C22H32Te4 in P-1, triclinic; r²SCAN+D3(BJ); incompressibility 10 GPa
Sc5RuPd4 in P4/mmm, tetragonal; SevenNet-l3i5 (machine-learned potential); incompressibility 125 GPa
Lu2CuN3 in Immm; SevenNet-0 (machine-learned potential); incompressibility 184 GPa
V6C3B in R3, rhombohedral; PET-OMAD-S (machine-learned potential); incompressibility 244 GPa
CIN in R3m, rhombohedral; HSE06+D3; incompressibility 8 GPa
Ti2RuNi2Si5 in I4mm, tetragonal, I4mm order with 69% unlike pairs; PBEsol; incompressibility 177 GPa
K2BiRuO6 in Fm-3m, cubic; MACE-MPA-0 (machine-learned potential); incompressibility 81 GPa
SrLa3Mg4 in P4/mmm, tetragonal; r²SCAN; incompressibility 30 GPa
Al7Bi3As2Sb2 in R3m, rhombohedral; PET-MAD-S 1.6 (machine-learned potential); incompressibility 52 GPa
LaRhTl4Si2 in P4/mmm, tetragonal; PBEsol; incompressibility 70 GPa
Y3Ru2In in P4/mmm; HSE06; incompressibility 92 GPa
HfCr4Ga3 in P4/mmm, tetragonal; r²SCAN; incompressibility 102 GPa